First-principles data

hydroxylated α-Al₂O₃(0001) (15.3 bridging OH/nm²), band of the O-H stretch of OH bonded to two Al (the lower in wavenumber of 2 such; 2 modes per cell) at the reacting site before the step O-H* + Hf(MeCp)2Me(OMe) → O-Hf(MeCp)2(OMe)* + CH4, cell area 1.4 nm² | DFT-PBEsol (remark: not checked against measurements; rough, from few k-points) | IR band intensity per simulation cell (sum over both field directions parallel to the surface): 54 km/mol